DFT results

the aqueous equilibrium [Zn(H2O)6]²⁺ + C2H7NO ⇌ [Zn(C2H7NO)(H2O)4]²⁺ + 2 H2O, ligand, in any protonation state: ethanolamine
functional: r2SCAN-D4/SMD//B3LYP-D4 with 12 explicit outer waters
remark: the same calculation in ωB97M-V/SMD missed its lab check; the method's mean absolute error on like measurements is 1.9 log units
log K for binding at 25 °C: 4.8